Simulation summary

* a-InGaZnO₄ at a low density of 4.75 g/cm³, O atom (bonded to 3 Ga; 3.96 Å from the defect) at interstitial H (charge -1; as a hydroxyl; nearest metals Zn at 2.5 Å, In at 2.8 Å, Ga at 2.9 Å, In at 2.9 Å and Ga at 3.5 Å): r²SCAN (remark: not checked against measurements; a learned potential made the glass; it may ionize in a larger cell; metals trap two of the electrons, and in HSE06 such forms are almost never as stable as charge +1; includes a lasting rearrangement of the glass; without the cell's charged background, about 0.2 eV higher per unit of positive charge; with the core hole its sign may differ) O 1s binding energy shift in the initial-state approximation, relative to the O mean in the pristine film 0.73 eV, initial-state ΔBE(O 1s) vs. the same atom without the defect -0.12 eV